Computed values

formula  space group  system  method  remark  result
ZnBi2Te4  R-3m, rhombohedral  2D sheet, 2 ML  rev-vdW-DF2  -  valence band maximum below the vacuum level 5.0 eV
ordered Sn0.75Si0.25C  P-43m, cubic  -  DFT (LDA)  -  heat of formation 0.6 eV atom⁻¹
ScSiGeNbO8  I-4m2, tetragonal  -  MACE-MPA-0+D3(BJ) (machine-learned potential)  -  Debye temperature Θ_D from the average sound velocity 620.3 K
defect chalcopyrite HgIn2Se4  -  aluminum incorporated on the mercury sublattice (AlHg), 1 in every 5 substituted  revTPSS  doubtful: it includes the strain energy of another functional's geometry  substitution energy -0.9 eV